First-principles data

[one-shot HSE06 on r²SCAN+rVV10 orbitals and geometries] freestanding HfO2 membrane with (100) faces and 6 cation layers, derived from the polar oIII polymorph (Pca2_1), polar axis along c, 1 HF adsorbed on each surface per 25 Å² cell (remark: this method missed its lab check; sensitive to the arrangement of H; the k-mesh can miss a band edge): ionisation energy (from the bulk band edge, mean of both faces) = 8.83 eV
[transition-state theory on rev-vdW-DF2//r²SCAN+rVV10] a-Si3N4 slab terminated by NH2 (4.3 nm⁻²) and NH (4.3 nm⁻²), reaction [CHO2]* + Hf(NMe2)4 → NMe2* + [CHO2]Hf(NMe2)3 (Hf(NMe2)4 = tetrakis(dimethylamido)hafnium) at a full inhibitor layer of HCOOH (bound by HCOOH + NH2* → CHO2* + NH3; 4.3 per nm²), less one molecule per cell,, cell footprint 1.16 nm², gas pressure set to 10 Pa (remark: not checked against measurements; an unconfirmed saddle; its edge-sharing tetrahedra may be unusually reactive; one patch of a glass that a learned potential made; the slab has a lower form; with estimated vibrations): log10 of the net rate per site in s⁻¹, ignoring competing reactions (150 °C) = -8.0, log10 of the net rate per site in s⁻¹, ignoring competing reactions (250 °C) = -7.6, log10 of the net rate per site in s⁻¹, ignoring competing reactions (350 °C) = -7.3
[ωB97X-D3(BJ)] gaseous WO(OMe)⁺, triplet, cation of: methoxooxotungsten (remark: a ground state's spin is unsure): zero-point energy = 1.229 eV, lowest harmonic wavenumber = 90 cm-1, highest harmonic wavenumber = 3208 cm-1
[r²SCAN on r²SCAN+rVV10 geometries] α-quartz SiO2(0001) with a geminal silanol surface concentration of 9.7 × 10¹⁴ cm⁻², intact adsorbed MoOCl4, areal coverage of 0.70 per square nanometer: shift of the vacuum level by the adsorbate (relative to the adsorbate-free surface) = 0.16 eV
[r²SCAN+rVV10 with HSE06 band edges] ordered InAs0.25P0.75 (space group P-43m), Cl_i, atomically ordered alloy (remark: a lower state may be missing): highest stable charge = 1 e, lowest stable charge = -1 e
[RPBE] hcp Ru (10-18)[1-210] symmetric tilt grain boundary (remark: the same calculation in r2SCAN missed its lab check): grain boundary energy = 1.571 J/m²
[HSE06] Al–Ti co-doped polar o-phase ZrO2 (Pca2_1) with Al on 12.5% and Ti on 6.25% of cation sites, compensated by vacancies on 3.12% of O sites, stress-free, one Zr26Al4Ti2O62 SQS, monodomain, 1 = long axis, 3 = polarization direction with fluorite as the nonpolar reference (remark: not checked against measurements; the polar phase is strongly distorted): piezoelectric constant d33,f of a clamped film (along c) = -9.07 pm/V
[RPBE] a single Cl adatom on Ti(0001) (remark: the same calculation in r2SCAN+rVV10 missed its lab check on barriers): hopping diffusion barrier in the easiest direction = 0.195 eV
[r2SCAN] nitrogen incorporated in place of oxygen in an amorphous oxide of In, Ga and Zn in the atomic ratio 2:1:2, charge 0, with N bonded to Ga at 1.92 Å, Zn at 1.97 Å, Zn at 2.06 Å, Zn at 2.06 Å (remark: a learned potential made the glass): Bader charge of that N = -1.23 e
[r²SCAN+rVV10] hydroxylated alpha-Al2O3 (0001) surface with 15.3 bridging OH groups per square nanometre, reaction O-H* + Ru(EtCp)(dmpd) → O-Ru(EtCp)* + Hdmpd (first ligand exchange; dmpd = 2,4-dimethylpentadienyl), A = 1.37 nm² per surface cell: length of the new Ru-O bond in the product = 2.08 Å
[harmonic transition-state theory on r²SCAN+rVV10//rev-vdW-DF2] reaction Ta(CH3)* + H* → Ta* + CH4* on N-terminated ε-TaN(10-11) (remark: the same calculation in rev-vdW-DF2 missed its lab check on barriers; the saddle is only one stage's, and another may be higher; DFT didn't follow the whole path): log10 of the forward rate constant in s⁻¹ (200 °C, per site at unit coverages) = -6.8, log10 of the forward rate constant in s⁻¹ (300 °C, per site at unit coverages) = -3.2, log10 of the forward rate constant in s⁻¹ (400 °C, per site at unit coverages) = -0.7, log10 of the backward rate constant in s⁻¹ (300 °C, per site at unit coverages) = 10.6
[PBE0-D3(BJ)//ωB97X-D3(BJ) (ωB97X-V for some structures)] gas-phase Ru(C6H6)···Si(NH2)4 prereaction complex leading to RuH(NHSi(NH2)3)(C6H6), triplet; second reactant: a molecular model of an amino group; surface modeled: silicon nitride (remark: not checked against measurements): enthalpy at 298 K relative to the separated reactants = -110.7 kJ/mol
[ωB97M-V//ωB97X-D3(BJ)] gas-phase dissociative ionization e⁻ + ZnEt(OEt) → Zn(OEt) + C2H5⁺ + 2 e⁻ (remark: not checked against measurements): thermochemical threshold energy at 0 K = 10.97 eV
[CCSD(T)//ωB97X-D3(BJ)] dissociative electron ionisation of an isolated FeF(CO)2 molecule into FeF(CO)⁺, neutral CO and 2 outgoing electrons (remark: not checked against measurements; a ground state's spin is unsure; spin-contaminated): thermochemical threshold energy at 0 K = 8.60 eV
[LC-ωPBE-D3(BJ)/SMD//B3LYP-D4] the aqueous cleavage of the Ti-O bond of Ti(OH)3-OTi(OH)3 (a cluster model of TiO2) by HCl, 3 further explicit waters, etchant at 1 mol/L, its parts already together, a path on which the metal first binds the new group (remark: this method missed its lab check; includes the metal's uptake of water; the metal may hold too few waters; forms with a further bridge, which can be much lower, were left out): Gibbs energy of the product complex relative to the separated reactants (25 °C) = 22.6 kJ/mol
[scalar-relativistic r²SCAN] an isolated pair of neutral Tc and Ag atoms, lowest electronic state found, positive if the Ag end is positive: dipole moment (1.4 Å apart) = -3.33 D, dipole moment (1.5 Å apart) = -0.91 D, dipole moment (1.6 Å apart) = -0.95 D, dipole moment (1.8 Å apart) = -0.96 D, dipole moment (2 Å apart) = -1.27 D, dipole moment (2.2 Å apart) = -1.11 D
[PBEsol] rutile (110) TiO2/GeO2 SL, 2 and 1 cation planes in turn, stress-free, space group Cmmm, the ideal rutile cell's axes a ≤ b (remark: the same calculation in r2SCAN+rVV10 missed its lab check; undoped rutile TiO2 comes out much too soft): soft-mode frequency along a = 85 cm-1, soft-mode frequency along b = 85 cm-1, soft-mode frequency along c = 48 cm-1, soft-mode share of the ionic permittivity along a = 0.17, soft-mode share of the ionic permittivity along b = 0.17, soft-mode share of the ionic permittivity along c = 0.83
[r²SCAN+rVV10] brookite (TiO2)_8 containing 3 substitutional Si at Ti positions, single quasirandom configuration, fully relaxed at zero pressure (remark: this method missed its lab check; these methods wrongly put other TiO2 phases below rutile; the brookite cell's phonons weren't tested): energy relative to the rutile phase = 14.2 meV per formula unit
[optB88-vdW//rev-vdW-DF2] HCl* → Cl* + H* on Si-terminated Mo3Si(110) (remark: the same calculation in rev-vdW-DF2 missed its lab check; the saddle is mainly another motion than the bond's breaking): activation barrier from the adsorbed reactant = 0.05 eV, energy of the transition state relative to the gas-phase reactant = -0.25 eV
[ωB97M-V//ωB97X-D3(BJ)] gas-phase abstraction Ru(C2H5)Cp(CO)2 + OH → Ru(CH3CH)Cp(CO)2 + H2O (remark: this method missed its lab check on transition metals' reaction enthalpies): reaction enthalpy at 298 K = -85.6 kJ/mol, Gibbs energy of reaction at 100 °C and 1 bar = -92.6 kJ/mol, Gibbs energy of reaction at 200 °C and 1 bar = -94.3 kJ/mol, Gibbs energy of reaction at 300 °C and 1 bar = -96.1 kJ/mol, Gibbs energy of reaction at 400 °C and 1 bar = -97.8 kJ/mol
[r²SCAN+rVV10] dimethylamine (DMA) on clean Pd(111), undissociated, 0.95 molecules/nm²: net Bader charge on the adsorbate = 0.19 e, work function change on adsorption = -1.10 eV
[r2SCAN] In-Ga-Zn oxide (amorphous, 1:3:2 metal atomic ratio), Ga atom (bonded to 4 O; 2.75 Å from the defect) at interstitial H (charge -1; as a hydroxyl; nearest metals Ga at 2.4 Å, Ga at 2.5 Å, Ga at 2.5 Å, Ga at 2.7 Å and In at 3.3 Å) (remark: not checked against measurements; a learned potential made the glass; it may ionize in a larger cell; metals trap two of the electrons, and in HSE06 such forms are almost never as stable as charge +1; without the cell's charged background, about 0.2 eV higher per unit of positive charge; with the core hole its sign may differ): initial-state Ga 1s binding-energy shift (relative to its element's mean in the defect-free film) = -0.03 eV, initial-state Ga 1s binding-energy shift (relative to the same atom without the defect) = -0.04 eV
[r2SCAN] amorphous ternary oxide containing indium and zinc in a mole ratio of 5 to 1, O atom (bonded to 3 In and 1 Zn; 3.89 Å from the defect) at an O vacancy holding one H (charge +1; as H on metal; the missing O was bonded to 4 In; nearest metals In at 2.2 Å, In at 2.3 Å, In at 2.5 Å, In at 2.7 Å and Zn at 2.9 Å) (remark: not checked against measurements; a learned potential made the glass; without the cell's charged background, about 0.2 eV higher per unit of positive charge; with the core hole its sign may differ): initial-state O 1s binding-energy shift (relative to its element's mean in the defect-free film) = -0.53 eV, initial-state O 1s binding-energy shift (relative to the same atom without the defect) = -0.03 eV
[r2SCAN] ThCr2Si2-type ScCo2Si2: lattice constant a = 3.746 Å, lattice constant c = 9.540 Å
[HSE06 on r²SCAN geometries] amorphous InGaZnO4 (cooled at 3 K/ps), Zn atom (bonded to 4 O; 3.86 Å from the defect) at an O vacancy holding one H (charge +1; as H on metal; the missing O was bonded to 2 Ga and 2 Zn; nearest metals Zn at 1.6 Å, Zn at 2.2 Å, Ga at 2.3 Å, Ga at 2.6 Å and Ga at 3.5 Å) (remark: such values missed their lab check; a learned potential made the glass): quadrupole coupling C_Q of ⁶⁷Zn = 28.7 MHz
[r2SCAN] Ga2O3 (space group C2/m), beta gallium oxide type, a longest, b shortest, beta = 104 deg, stretched along [100] with all other strains free to relax: lowest phonon frequency (over a small supercell's wavevectors without the translations, negative if imaginary, at 10% tensile strain) = 2.47 THz
[RPBE on r²SCAN geometries] Nb2N (space group P-31m), niobium diffusion via vacancies, self-diffusion, μ limits set by elemental reference phases or by vacancy formation energy reaching zero, no competing compounds included (remark: the same calculation in r2SCAN missed its lab check; diffusion in real samples may be far faster): activation energy of diffusion with equilibrium vacancies (Nb-rich) = 5.66 eV, activation energy of diffusion with equilibrium vacancies (N-rich) = 4.44 eV
[B2GP-PLYP-D3(BJ)//ωB97X-D3(BJ)] gaseous MoMeCl, name: chloro(methyl)molybdenum (remark: not checked against measurements; spin-contaminated): vertical electron affinity = 0.70 eV
[r²SCAN+rVV10//rev-vdW-DF2] an adlayer of CH3C on Rh(111), 1.01 nm² cell (remark: the slab's lower magnetic state isn't used): mean formation energy per adsorbate (8.9 per nm², against CH4(g) and H2(g)) = 1.30 eV, mean formation energy per adsorbate (9.9 per nm², against CH4(g) and H2(g)) = 1.50 eV
[TASK on r²SCAN geometries] 3C-SiC crystal (F-43m) with 1.5×10²¹ indium atoms per cubic centimeter incorporated on 3.12% of its silicon sites, periodic neutral impurities, r2SCAN lattice of the undoped host, spin-orbit coupling neglected (remark: not checked against measurements; its carriers are neither clearly free nor bound): magnetic moment per dopant = 0.69 μB, magnetic moment on In = 0.05 μB, magnetic moment on In's neighbors = 0.18 μB
[r²SCAN+rVV10] SiF4* on rutile TiO2(110) chlorinated with 2.6 on-top and 2.6 bridging Cl per nm², undissociated, 0.87 molecules/nm² (remark: not checked against measurements; depends on the slab's thickness; at best metastable, as a reacted form is lower in r2SCAN+rVV10): adsorption energy (negative if bound) = -0.76 eV
[PBEsol on r²SCAN geometries] added Ca atom in hydrogenated amorphous silicon carbide with 42% H (SiC:H), 0 charge state, average over supercells (remark: not checked against measurements; the glass is a bond-switching model; a lower path may be missing): barrier to migrate 10 Å from its lowest site = 2.53 eV